{"compound": "gas-phase dissociative ionization e⁻ + Ni(CO)2(SMe2) → Ni(CO)(SMe2)⁺ + CO + 2 e⁻", "method": "ωB97M-V//ωB97X-D3(BJ)", "remark": "not checked against measurements; far from the other functionals; the double hybrid and the other functionals disagree", "thermochemical threshold Eth(0 K) [eV]": 7.40}
{"compound": "slab of hexagonal wurtzite Al0.75Sc0.25N(0001) in contact on both sides with the (0001) surface of short-circuited zirconium electrodes", "system": "thickness: 8 cation planes, alloy ordering: zigzag chains of the minority cation, electrodes: hcp Zr strained to the film, domain state: single", "method": "PBEsol on r2SCAN+rVV10 geometries", "remark": "not checked against measurements; an interface reacted", "through-thickness electric field in the film (positive along P, negative against it) [MV/cm]": 4.7}
{"compound": "GaAs (F-43m) with Cd on 3.12% of the Ga sites (6.9×10²⁰ cm⁻³)", "system": "periodic array of neutral dopants, at the undoped r2SCAN lattice, no spin-orbit coupling", "method": "HSE06 on r2SCAN geometries", "remark": "this method missed its lab check", "Burstein–Moss shift of the undoped host at the same hole concentration in the rigid-band approximation [eV]": 0.437, "plasma effective mass of holes (undoped host, rigid bands, same carrier density) [m₀]": 0.403, "unscreened intraband plasma energy ħω_p of the dopant-free host with the Fermi level rigidly shifted to the same hole density [eV]": 1.53}
{"compound": "aqueous-phase Si–N bond cleavage by H2O in the silicon nitride model cluster Si(NH2)2F-NHSiH3", "system": "microsolvated by 3 additional waters, in pure water, associative channel", "method": "ωB97M-V/SMD//B3LYP-D4", "remark": "this method missed its lab check; the vibrations don't confirm a saddle", "Gibbs free energy of the fifth transition state (Si–N bond cleavage) relative to the separated reactants at 25 °C [kJ/mol]": 20.4}
{"compound": "gaseous SiClBr2", "system": "name: dibromochlorosilyl radical", "method": "r2SCAN-D4//ωB97X-D3(BJ)", "remark": "not checked against measurements", "IP_vert [eV]": 8.86, "VEA [eV]": 1.86, "electron affinity (adiabatic) [eV]": 2.84, "VDE (anion) [eV]": 3.56}
{"compound": "SiO2 on Si0.75Ge0.25(110) strained to Si", "system": "Si dangling bond (backed by three Si, a centre of the Pb family) near the interface, 0.7 Å into the Si0.75Ge0.25 from interface 2, total charge +1, reaction: Si-H + H in a bond of the channel → bare Si + H2", "method": "r2SCAN + transition-state theory with a kT/h prefactor", "remark": "one path at one site in one model; the H2 is bound to the site; the same calculation in HSE06 missed its lab check", "log10 of the zero-point-energy-corrected forward reaction frequency in Hz (s⁻¹) at 125 °C": 3.0, "log10 of the zero-point-energy-corrected forward reaction frequency in Hz (s⁻¹) at 400 °C": 7.3, "common logarithm of the zero-point-corrected back-reaction rate in s⁻¹ at 125 °C": 5.6, "common logarithm of the zero-point-corrected back-reaction rate in s⁻¹ at 400 °C": 8.8}
{"compound": "gas-phase reaction Ge(OMe)4 → GeH(OMe)3 + HCHO", "method": "r2SCAN-D4//PBE0-D3(BJ)", "remark": "not checked against measurements", "298 K reaction enthalpy [kJ/mol]": 134.3}
{"compound": "reaction Ru(tmm)* → Ru* + tmm* on Ru(10-11)", "system": "tmm: trimethylenemethane", "method": "harmonic transition-state theory on RPBE//rev-vdW-DF2", "remark": "an earlier saddle may be higher", "base-10 logarithm of the forward reaction rate constant in s⁻¹ at 200 °C": 8.9, "base-10 logarithm of the forward reaction rate constant in s⁻¹ at 300 °C": 9.6, "base-10 logarithm of the forward reaction rate constant in s⁻¹ at 400 °C": 10.1, "log10 of the reverse rate coefficient in s⁻¹ per surface site at 300 °C, for unit coverages of the reacting species": 9.7}